Simulation summary

Q: What does HSE06 give for substitutional aluminum on the mercury site in mercury zinc selenide (Hg2Zn5Se7) (Imm2, no. 44) (on 1 of 4 sublattice sites)?
A: The calculated largest spacing between adjacent energy levels near the Fermi level is 1.243 eV and the calculated HOMO-LUMO gap is 0.000 eV.